hybrid DFT (HSE06) run on zinc-blende gallium arsenide, gallium-vacancy pair (Ga(As)–V(As)), charge 0, spin 1/2, about C1 symmetry, nucleus: Ga with 3 As at 2.47 to 2.50 Å and 1 Ga at 2.58 Å, 2.58 Å from the atom with the most spin (remark: the isotropic part lacks core polarization) finished: principal ⁶⁹Ga hyperfine value (smallest in size) = 473 MHz, principal ⁶⁹Ga hyperfine value (middle in size) = 479 MHz, principal ⁶⁹Ga hyperfine value (largest in size) = 585 MHz
rev-vdW-DF2 run on reaction AlH3(N(CH3)3)* → AlH2(N(CH3)3)* + H* on Al/Ni-terminated NiAl(110) precovered with 2.4 dmap per nm², 1.64 nm² cell, dmap: 1-dimethylamino-2-propoxide (remark: this method missed its lab check on clean surfaces' barriers; the layer has a lower arrangement that the search missed; the clean surface's cell may differ in width) finished: energy of the transition state less that on the clean surface, both relative to the gas = 0.21 eV
binary-encounter-Bethe (BEB) theory on G0W0 levels//ωB97X-D3(BJ) run on gaseous Nb(O)Me2, name: dimethyloxoniobium (remark: not checked against measurements) finished: electron-impact ionization rate coefficient (Maxwellian electrons, kT = 2 eV) = 5.5e-16 m³/s, electron-impact ionization rate coefficient (Maxwellian electrons, kT = 3 eV) = 3.7e-15 m³/s, electron-impact ionization rate coefficient (Maxwellian electrons, kT = 5 eV) = 2.2e-14 m³/s, electron-impact ionization rate coefficient (Maxwellian electrons, kT = 10 eV) = 1e-13 m³/s
r2SCAN+rVV10 run on hydroxylated α-Al2O3(0001), with 15.3 bridging OH per nm², reaction O-AlMeCl* + O3 → O-AlCl(OOOMe)* (oxidant's insertion; following O-H* + AlMe2Cl → O-AlMeCl* + CH4; the grafted Al is bonded to one O and two OH of the surface), 1.37 nm² cell (remark: not checked against measurements; a barrierless path may exist; a higher saddle may lie on the way; its electronic state is in doubt; one determinant describes ozone poorly; the saddle covers only a later part of the step) finished: activation barrier (from the start of the path) = 0.11 eV